1. gaseous AlCl2(hmds), name: (bis(trimethylsilyl)amido)dichloroaluminium: G0W0@ωB97X-D3(BJ)//ωB97X-D3(BJ) binding energy of occupied level 1 (counted from the highest, with levels of like energy grouped) 9.5 eV
2. gaseous AlH2(OtBu), name: (tert-butoxo)dihydridoaluminium: G0W0@ωB97X-D3(BJ)//ωB97X-D3(BJ) binding energy of occupied level 1 (counted from the highest, with levels of like energy grouped) 10.4 eV
3. gaseous Rh(CO)(CNMe), name: carbonyl(methyl isocyanide)rhodium: G0W0@ωB97X-D3(BJ)//ωB97X-D3(BJ) (remark: not checked against measurements) binding energy of occupied level 1 (counted from the highest, with levels of like energy grouped) 6.6 eV, binding energy of occupied level 2 (counted from the highest, with levels of like energy grouped) 7.3 eV, binding energy of occupied level 3 (counted from the highest, with levels of like energy grouped) 7.9 eV, binding energy of occupied level 4 (counted from the highest, with levels of like energy grouped) 8.1 eV, binding energy of occupied level 5 (counted from the highest, with levels of like energy grouped) 8.3 eV, binding energy of occupied level 6 (counted from the highest, with levels of like energy grouped) 8.6 eV
4. gaseous Si(iPr)4, name: tetraisopropylsilane: G0W0@ωB97X-D3(BJ)//ωB97X-D3(BJ) binding energy of occupied level 1 (counted from the highest, with levels of like energy grouped) 9.5 eV, binding energy of occupied level 2 (counted from the highest, with levels of like energy grouped) 11.8 eV, binding energy of occupied level 3 (counted from the highest, with levels of like energy grouped) 12.1 eV, binding energy of occupied level 4 (counted from the highest, with levels of like energy grouped) 12.4 eV, binding energy of occupied level 5 (counted from the highest, with levels of like energy grouped) 13.1 eV, binding energy of occupied level 6 (counted from the highest, with levels of like energy grouped) 13.5 eV
5. gaseous MgCl(OMe), name: chloro(methoxo)magnesium: G0W0@ωB97X-D3(BJ)//ωB97X-D3(BJ) binding energy of occupied level 1 (counted from the highest, with levels of like energy grouped) 10.2 eV
6. gaseous TaHF2, name: difluorohydridotantalum: G0W0@ωB97X-D3(BJ)//ωB97X-D3(BJ) (remark: not checked against measurements; a ground state's spin is unsure) binding energy of occupied level 1 (counted from the highest, with levels of like energy grouped) 8.1 eV, binding energy of occupied level 2 (counted from the highest, with levels of like energy grouped) 8.7 eV, binding energy of occupied level 3 (counted from the highest, with levels of like energy grouped) 11.6 eV, binding energy of occupied level 4 (counted from the highest, with levels of like energy grouped) 12.0 eV, binding energy of occupied level 5 (counted from the highest, with levels of like energy grouped) 15.4 eV, binding energy of occupied level 6 (counted from the highest, with levels of like energy grouped) 16.0 eV
7. gaseous GaMe3(NH3), name: amminetrimethylgallium: G0W0@ωB97X-D3(BJ)//ωB97X-D3(BJ) binding energy of occupied level 1 (counted from the highest, with levels of like energy grouped) 9.0 eV
8. gaseous GeBr3, name: tribromogermyl radical: G0W0@ωB97X-D3(BJ)//ωB97X-D3(BJ) (remark: not checked against measurements) binding energy of occupied level 1 (counted from the highest, with levels of like energy grouped) 9.2 eV, binding energy of occupied level 2 (counted from the highest, with levels of like energy grouped) 10.9 eV, binding energy of occupied level 3 (counted from the highest, with levels of like energy grouped) 11.1 eV, binding energy of occupied level 4 (counted from the highest, with levels of like energy grouped) 11.4 eV, binding energy of occupied level 5 (counted from the highest, with levels of like energy grouped) 11.6 eV, binding energy of occupied level 6 (counted from the highest, with levels of like energy grouped) 12.1 eV
9. gaseous SeI2, name: selenium diiodide: G0W0@ωB97X-D3(BJ)//ωB97X-D3(BJ) binding energy of occupied level 1 (counted from the highest, with levels of like energy grouped) 8.6 eV, binding energy of occupied level 2 (counted from the highest, with levels of like energy grouped) 9.8 eV, binding energy of occupied level 3 (counted from the highest, with levels of like energy grouped) 10.3 eV, binding energy of occupied level 4 (counted from the highest, with levels of like energy grouped) 11.7 eV, binding energy of occupied level 5 (counted from the highest, with levels of like energy grouped) 12.4 eV, binding energy of occupied level 6 (counted from the highest, with levels of like energy grouped) 13.1 eV
10. gaseous CuCl(NH3), name: amminechlorocopper: G0W0@ωB97X-D3(BJ)//ωB97X-D3(BJ) (remark: not checked against measurements) binding energy of occupied level 1 (counted from the highest, with levels of like energy grouped) 8.9 eV, binding energy of occupied level 2 (counted from the highest, with levels of like energy grouped) 9.0 eV, binding energy of occupied level 3 (counted from the highest, with levels of like energy grouped) 9.9 eV, binding energy of occupied level 4 (counted from the highest, with levels of like energy grouped) 10.6 eV, binding energy of occupied level 5 (counted from the highest, with levels of like energy grouped) 11.0 eV, binding energy of occupied level 6 (counted from the highest, with levels of like energy grouped) 15.0 eV
11. gaseous Ti(C5Me5)(OMe)2, name: dimethoxo(pentamethylcyclopentadienyl)titanium: G0W0@ωB97X-D3(BJ)//ωB97X-D3(BJ) (remark: not checked against measurements) binding energy of occupied level 1 (counted from the highest, with levels of like energy grouped) 6.3 eV, binding energy of occupied level 2 (counted from the highest, with levels of like energy grouped) 7.9 eV, binding energy of occupied level 3 (counted from the highest, with levels of like energy grouped) 8.1 eV, binding energy of occupied level 4 (counted from the highest, with levels of like energy grouped) 9.6 eV, binding energy of occupied level 5 (counted from the highest, with levels of like energy grouped) 10.0 eV, binding energy of occupied level 6 (counted from the highest, with levels of like energy grouped) 10.4 eV
12. gaseous AlH3(OMe2), name: (dimethyl ether)trihydridoaluminium: G0W0@ωB97X-D3(BJ)//ωB97X-D3(BJ) binding energy of occupied level 1 (counted from the highest, with levels of like energy grouped) 10.3 eV